crystal  space group  method  result
CoZrBN  P4/nmm  r2SCAN meta-GGA  number of 2p electrons per nitrogen atom in filled states 4.1; occupied N 2p band center relative to the Fermi level -5.46 eV
BaCu2SiS4  I222  r2SCAN meta-GGA  ρ 3.91 g/cm3
K3Cd2SbO6  C2/m  r2SCAN meta-GGA  r2SCAN band gap without spin-orbit coupling 2.36 eV
NH4CoPO4·H2O  Pnma  r2SCAN+U+rVV10  average N Bader charge -1.22 e; average H Bader charge 0.55 e; average Co Bader charge 1.46 e; average P Bader charge 3.86 e; average O Bader charge -1.48 e